Simulation summary

Cs1 F6 Hg1 K1 in #156 by r²SCAN → effective hole mass parallel to the ab plane 15 mₑ
Al1 La1 Se2 in #6 by r²SCAN → hole effective mass along the b axis 0.15 mₑ, m* of holes at 6° from the normal to (100) 0.38 mₑ, effective hole mass along a direction tilted 6° from the c axis 1.6 mₑ
KCuZrCl6 in P-31c by r²SCAN+rVV10 → effective hole mass parallel to the ab plane 36 mₑ
CsHgGa2I8 in P-3 by r²SCAN+rVV10 → effective hole mass parallel to the ab plane 2.4 mₑ, hole effective mass along the c axis 7.0 mₑ
Br2 Cs2 F4 Zr1 in #139 by r²SCAN+rVV10 → effective hole mass parallel to the ab plane 8.0 mₑ, hole effective mass along the c axis 0.39 mₑ
Co1 Ni1 O6 Y2 in #148 by r²SCAN+U → effective hole mass parallel to the ab plane 0.69 mₑ, hole effective mass along the c axis 1.0 mₑ
BaVMo2O8 in P-3m1 by r²SCAN+U → effective hole mass parallel to the ab plane 1.9 mₑ, hole effective mass along the c axis 9.2 mₑ
F4 Sn1 V1 in #65 by r²SCAN+U → hole effective mass along the b axis 2.9 mₑ, hole effective mass along the c axis 3.4 mₑ
As2 Ba1 O6 in #15 by r²SCAN → valence-band hole effective mass at an angle of 7° to the reciprocal axis c* 1.0 mₑ, hole effective mass at 7° from the a axis 8.7 mₑ
Br1 N3 Pr6 S4 in #62 by r²SCAN → hole effective mass along the b axis 0.72 mₑ, hole effective mass along [100] 5.8 mₑ
C12H16N4NiO4S in #15 by r²SCAN+rVV10 → m*h (24° off [101]) 4.5 mₑ, m*h (23° off [10−1]) 12 mₑ, hole effective mass along the b axis 44 mₑ
CaCu2O4 in I41/amd by r²SCAN → effective hole mass parallel to the ab plane 3.0 mₑ, hole effective mass along the c axis 3.7 mₑ
Cs3 Pa1 Te4 in #65 by r²SCAN+rVV10 → hole effective mass along the c axis 0.73 mₑ, hole effective mass along the b axis 0.78 mₑ, hole effective mass along [100] 1.1 mₑ
F1 Na1 O4 S1 Zn1 in #15 by r²SCAN → valence-band hole effective mass at an angle of 5° to the reciprocal axis c* 2.4 mₑ, hole effective mass along the b axis 4.3 mₑ, hole effective mass at 5° from the a axis 6.8 mₑ
Al1 B1 S3 in #36 by r²SCAN+rVV10 → hole effective mass along [100] 0.42 mₑ, hole effective mass along the c axis 5.0 mₑ, hole effective mass along the b axis 32 mₑ
Be1 Ga1 O4 V1 in #63 by r²SCAN+U → hole effective mass along the b axis 4.0 mₑ, hole effective mass along the c axis 4.1 mₑ, hole effective mass along [100] 11 mₑ
Ba4Cu2Sc2O9 in Fmmm by r²SCAN → hole effective mass along the c axis 1.4 mₑ, hole effective mass along [100] 3.4 mₑ, hole effective mass along the b axis 7.2 mₑ
Cl6 Hg1 Mn1 Na1 in #15 by r²SCAN+U+rVV10 → m*h (5° off [101]) 14 mₑ, hole effective mass along the b axis 21 mₑ, hole effective mass at 22° from the a axis 23 mₑ
Au1 P1 Rb1 S1 Se2 in #12 by r²SCAN+rVV10 → hole effective mass along the b axis 0.44 mₑ, m*h (2° off [10−1]) 1.6 mₑ, m*h (23° off [101]) 2.0 mₑ
Ag1 Ba2 Ga1 S4 in #14 by r²SCAN+rVV10 → hole effective mass along the b axis 0.44 mₑ, valence-band hole effective mass at an angle of 8° to the reciprocal axis c* 2.8 mₑ, hole effective mass at 8° from the a axis 7.6 mₑ
Ag1 Bi1 F6 Pb1 in #163 by r²SCAN → effective hole mass parallel to the ab plane 9.7 mₑ, hole effective mass along the c axis 6.8 mₑ
Mg2 O8 Ti3 in #186 by r²SCAN → effective hole mass parallel to the ab plane 5.8 mₑ, hole effective mass along the c axis 6.8 mₑ
Hf1 La3 Rb3 S8 in #166 by r²SCAN+rVV10 → effective hole mass parallel to the ab plane 1.3 mₑ, hole effective mass along the c axis 7.8 mₑ
Pa1 Pb2 S6 Tm1 in #146 by r²SCAN+rVV10 → effective hole mass parallel to the ab plane 2.6 mₑ, hole effective mass along the c axis 2.4 mₑ